Calculated properties

r²SCAN predicts that HfTi2Ni3PdAs4 in Pm, no. 6 has a closest Ni–As contact distance of 2.30 Å, a closest Pd–As contact distance of 2.48 Å, a closest Ti–As contact distance of 2.50 Å and a closest Hf–As contact distance of 2.67 Å.

r²SCAN gives scandium hafnium tantalum germanide (ScHf4TaGe4) in P4/m, no. 83 a d_NN(Ge–Ge) of 2.61 Å, a closest Hf–Ge contact distance of 2.72 Å, a closest Sc–Ge contact distance of 2.73 Å and a closest Ta–Ge contact distance of 2.76 Å.

r²SCAN gives Sc5Ir6Zn intermetallic in Immm, no. 71 a closest Sc–Ir contact distance of 2.69 Å and a closest Ir–Zn contact distance of 2.74 Å.

r²SCAN+rVV10 predicts that C26H24N6O8 in P-1, no. 2 has a closest H–N contact distance of 1.04 Å, a closest C–H contact distance of 1.08 Å, a closest O–N contact distance of 1.23 Å, a closest C–O contact distance of 1.26 Å, a closest C–N contact distance of 1.32 Å and a d_NN(C–C) of 1.39 Å.

r²SCAN+rVV10 predicts that Rb2CuI3 in C2/c has a closest Cu–I contact distance of 2.52 Å and a closest Rb–I contact distance of 3.59 Å.

r²SCAN predicts that Tm5Si3C in P63/mcm, no. 193 has a closest Tm–C contact distance of 2.42 Å and a closest Tm–Si contact distance of 2.95 Å.

r²SCAN+rVV10 gives cesium potassium sulfide (Cs3KS4) in Immm, no. 71 a d_NN(S–S) of 2.11 Å, a closest K–S contact distance of 3.06 Å and a closest Cs–S contact distance of 3.46 Å.

r²SCAN predicts that copper magnesium scandium sulfide (CuMgScS3) in P21/m, no. 11 has a closest Cu–S contact distance of 2.26 Å, a closest Sc–S contact distance of 2.55 Å and a closest Mg–S contact distance of 2.64 Å.

r²SCAN+rVV10 predicts that C20H18Cl4N8Pd2 in P-1 has a closest C–H contact distance of 1.07 Å, a closest C–N contact distance of 1.33 Å, a d_NN(C–C) of 1.38 Å, a closest Pd–N contact distance of 2.02 Å and a closest Pd–Cl contact distance of 2.29 Å.

r²SCAN gives radium protactinium oxide (RaPa4O10) in I4/mmm, no. 139 a closest Pa–O contact distance of 2.21 Å and a closest Ra–O contact distance of 2.77 Å.

r²SCAN gives BaAg2ZnGa in Imm2 a closest Ag–Zn contact distance of 2.63 Å, a closest Zn–Ga contact distance of 2.65 Å and a closest Ba–Ag contact distance of 3.52 Å.

r²SCAN gives Y2Ag2GeSi in P-6m2 a closest Ag–Ge contact distance of 2.54 Å, a closest Ag–Si contact distance of 2.54 Å and a closest Y–Ag contact distance of 3.15 Å.

r²SCAN gives CrPd6Au intermetallic in P4/mmm, no. 123 a closest Cr–Pd contact distance of 2.72 Å, a d_NN(Pd–Pd) of 2.72 Å and a closest Pd–Au contact distance of 2.78 Å.

r²SCAN+rVV10 gives beryllium antimonide (BeSb2) in C2/c, no. 15 a closest Be–Sb contact distance of 2.41 Å.

r²SCAN+U gives NiMn3Sn2(PO4)6 in P1, no. 1 a closest P–O contact distance of 1.48 Å, a closest Mn–O contact distance of 1.87 Å, a closest Ni–O contact distance of 1.95 Å and a closest Sn–O contact distance of 2.05 Å.

r²SCAN+U gives KMo(SO4)2 in P-3 a closest S–O contact distance of 1.45 Å, a closest Mo–O contact distance of 2.12 Å and a closest K–O contact distance of 2.93 Å.

r²SCAN+U+rVV10 predicts that Fr3Mn2Cl7 in I4/mmm has a closest Mn–Cl contact distance of 2.51 Å and a closest Fr–Cl contact distance of 3.55 Å.

r²SCAN predicts that MgInSn4 in C2/m has a d_NN(Sn–Sn) of 3.03 Å, a closest In–Sn contact distance of 3.08 Å and a closest Mg–Sn contact distance of 3.09 Å.

r²SCAN+rVV10 predicts that thallium cadmium indium chloride (TlCd2InCl6) in C2/c, no. 15 has a closest Cd–Cl contact distance of 2.48 Å, a closest In–Cl contact distance of 3.05 Å and a closest Tl–Cl contact distance of 3.18 Å.

r²SCAN+rVV10 gives potassium indium chloride (KIn3Cl6) in P21/c, no. 14 a closest In–Cl contact distance of 2.51 Å and a closest K–Cl contact distance of 3.05 Å.

r²SCAN+U+rVV10 predicts that Pb3VBr2Cl6 in C2/m has a closest V–Cl contact distance of 2.50 Å, a closest Pb–Cl contact distance of 2.90 Å and a closest Pb–Br contact distance of 2.97 Å.

r²SCAN+rVV10 predicts that C9H6Br3F6N3O4S2 in P-1, no. 2 has a closest C–H contact distance of 1.07 Å, a d_NN(C–C) of 1.20 Å, a closest C–F contact distance of 1.33 Å, a closest C–N contact distance of 1.34 Å, a closest O–S contact distance of 1.44 Å and a closest N–S contact distance of 1.59 Å.

r²SCAN+rVV10 predicts that CsInCl2F2 in P4/mmm, no. 123 has a closest In–F contact distance of 2.11 Å, a closest In–Cl contact distance of 2.46 Å and a closest Cs–Cl contact distance of 3.47 Å.

r²SCAN gives Ho5Si3C in P63/mcm a closest Ho–C contact distance of 2.45 Å and a closest Ho–Si contact distance of 2.98 Å.